DFT results

crystal, space group, system, method, result
KMg4Sb3, R-3m, -, HSEsol, computed min. direct gap 1.311 eV
Al5P2AsSb2, Imm2, at 1.5 GPa, DFT-HSE06, maximum first-shell bond length around antimony 2.597 angstrom; volume change -1.982 %